Calculated properties

| crystal | symmetry | functional | result |
|---|---|---|---|
| InCrWO6 | P-31c | r2SCAN+U | mean Bader basin volume (In) 11.7 Å³; mean Bader basin volume (Cr) 7.6 Å³; mean Bader basin volume (W) 8.4 Å³; mean Bader basin volume (O) 12.4 Å³ |
| La4RuZn | F-43m | r2SCAN | mean Bader basin volume (La) 28.6 Å³; mean Bader basin volume (Ru) 28.6 Å³; mean Bader basin volume (Zn) 28.9 Å³ |
| Ba3InAlGe2 | Imm2 | r2SCAN | mean Bader basin volume (Ba) 31.7 Å³; mean Bader basin volume (In) 33.8 Å³; mean Bader basin volume (Al) 20.5 Å³; mean Bader basin volume (Ge) 42.0 Å³ |
| Tl2PaTaO8 | Cmmm | r2SCAN | mean Bader basin volume (Tl) 15.4 Å³; mean Bader basin volume (Pa) 16.2 Å³; mean Bader basin volume (Ta) 9.3 Å³; mean Bader basin volume (O) 14.1 Å³ |
| KTi3Bi5 | P6/mmm | r2SCAN+rVV10 | mean Bader basin volume (K) 24.3 Å³; mean Bader basin volume (Ti) 12.8 Å³; mean Bader basin volume (Bi) 39.8 Å³ |
| Fr3VBr6 | R-3c | r2SCAN+U+rVV10 | mean Bader basin volume (Fr) 43.2 Å³; mean Bader basin volume (V) 10.4 Å³; mean Bader basin volume (Br) 39.2 Å³ |
| SrMgPdGe2 | I-4m2 | r2SCAN | mean Bader basin volume (Sr) 18.7 Å³; mean Bader basin volume (Mg) 6.3 Å³; mean Bader basin volume (Pd) 24.8 Å³; mean Bader basin volume (Ge) 27.0 Å³ |
| CoNiIr2 | C2/m | r2SCAN | mean Bader basin volume (Co) 10.1 Å³; mean Bader basin volume (Ni) 10.4 Å³; mean Bader basin volume (Ir) 15.3 Å³ |
| Ba6PtCuAu2 | R3 | r2SCAN | mean Bader basin volume (Ba) 39.2 Å³; mean Bader basin volume (Pt) 46.3 Å³; mean Bader basin volume (Cu) 44.8 Å³; mean Bader basin volume (Au) 49.7 Å³ |
| SrPdSi2 | Cmcm | r2SCAN | mean Bader basin volume (Sr) 17.9 Å³; mean Bader basin volume (Pd) 21.9 Å³; mean Bader basin volume (Si) 20.3 Å³ |
| PtCuAg2 | Pmm2 | r2SCAN | mean Bader basin volume (Pt) 18.3 Å³; mean Bader basin volume (Cu) 11.7 Å³; mean Bader basin volume (Ag) 15.7 Å³ |
| CuPuBr5 | C2/c | r2SCAN+U+rVV10 | mean Bader basin volume (Cu) 15.9 Å³; mean Bader basin volume (Pu) 19.6 Å³; mean Bader basin volume (Br) 38.3 Å³ |
| Mg4NiIrIn2 | P-6m2 | r2SCAN | mean Bader basin volume (Mg) 7.0 Å³; mean Bader basin volume (Ni) 30.0 Å³; mean Bader basin volume (Ir) 39.9 Å³; mean Bader basin volume (In) 26.6 Å³ |
| Cu2MnS3 | Fdd2 | r2SCAN | mean Bader basin volume (Cu) 13.0 Å³; mean Bader basin volume (Mn) 12.4 Å³; mean Bader basin volume (S) 23.6 Å³ |
| KBeMnS3 | Cmcm | r2SCAN | mean Bader basin volume (K) 20.9 Å³; mean Bader basin volume (Be) 2.0 Å³; mean Bader basin volume (Mn) 10.1 Å³; mean Bader basin volume (S) 29.7 Å³ |
| La3Co3Ga | Cmcm | r2SCAN | mean Bader basin volume (La) 24.6 Å³; mean Bader basin volume (Co) 19.2 Å³; mean Bader basin volume (Ga) 21.6 Å³ |
| In2Ga6Sn | P-3m1 | r2SCAN | mean Bader basin volume (In) 25.1 Å³; mean Bader basin volume (Ga) 19.6 Å³; mean Bader basin volume (Sn) 25.8 Å³ |
| CdInPuCl6 | P-31c | r2SCAN+U | mean Bader basin volume (Cd) 16.0 Å³; mean Bader basin volume (In) 33.1 Å³; mean Bader basin volume (Pu) 20.7 Å³; mean Bader basin volume (Cl) 34.7 Å³ |
| PbC10N2H8Br2 | C2/m | r2SCAN+rVV10 | mean Bader basin volume (N) 15.8 Å³; mean Bader basin volume (H) 6.4 Å³; mean Bader basin volume (Pb) 24.5 Å³; mean Bader basin volume (C) 10.9 Å³; mean Bader basin volume (Br) 40.1 Å³ |
| Li2Co3O6 | Cc | r2SCAN+U | mean Bader basin volume (Li) 3.0 Å³; mean Bader basin volume (Co) 6.9 Å³; mean Bader basin volume (O) 11.8 Å³ |
| YNiNpO6 | P-31c | r2SCAN+U | mean Bader basin volume (Y) 12.8 Å³; mean Bader basin volume (Ni) 8.7 Å³; mean Bader basin volume (Np) 13.0 Å³; mean Bader basin volume (O) 13.9 Å³ |
| Mg2Pd2Al3 | C2/m | r2SCAN | mean Bader basin volume (Mg) 6.5 Å³; mean Bader basin volume (Pd) 34.0 Å³; mean Bader basin volume (Al) 12.9 Å³ |
| La5Rh3Al2 | I2_13 | r2SCAN | mean Bader basin volume (La) 25.0 Å³; mean Bader basin volume (Rh) 31.0 Å³; mean Bader basin volume (Al) 17.3 Å³ |
| VPd6In | P4/mmm | r2SCAN | mean Bader basin volume (V) 10.1 Å³; mean Bader basin volume (Pd) 16.2 Å³; mean Bader basin volume (In) 14.6 Å³ |
| CoCr3(PO4)6 | P1 | r2SCAN+U | mean Bader basin volume (Co) 7.2 Å³; mean Bader basin volume (Cr) 6.4 Å³; mean Bader basin volume (P) 2.8 Å³; mean Bader basin volume (O) 15.1 Å³ |
| Nb12RuIn3 | Pmmm | r2SCAN | mean Bader basin volume (Nb) 17.3 Å³; mean Bader basin volume (Ru) 21.4 Å³; mean Bader basin volume (In) 20.8 Å³ |
| TlPmGeS4 | P2_1/m | r2SCAN+rVV10 | mean Bader basin volume (Tl) 30.0 Å³; mean Bader basin volume (Pm) 18.5 Å³; mean Bader basin volume (Ge) 11.9 Å³; mean Bader basin volume (S) 28.9 Å³ |
| Ti6Pd5Sn | Cmmm | r2SCAN | mean Bader basin volume (Ti) 11.2 Å³; mean Bader basin volume (Pd) 20.6 Å³; mean Bader basin volume (Sn) 22.3 Å³ |
| Rb3KAg2P2 | Pm | r2SCAN+rVV10 | mean Bader basin volume (Rb) 28.2 Å³; mean Bader basin volume (K) 22.9 Å³; mean Bader basin volume (Ag) 28.7 Å³; mean Bader basin volume (P) 36.2 Å³ |
| Pd6Au5Ge | Immm | r2SCAN | mean Bader basin volume (Pd) 15.2 Å³; mean Bader basin volume (Au) 17.8 Å³; mean Bader basin volume (Ge) 12.3 Å³ |
| Pt2Cu3Ga8 | Cmmm | r2SCAN | mean Bader basin volume (Pt) 23.0 Å³; mean Bader basin volume (Cu) 13.7 Å³; mean Bader basin volume (Ga) 14.9 Å³ |
| Ca2Zn3Ga | Fmmm | r2SCAN | mean Bader basin volume (Ca) 14.4 Å³; mean Bader basin volume (Zn) 24.0 Å³; mean Bader basin volume (Ga) 27.4 Å³ |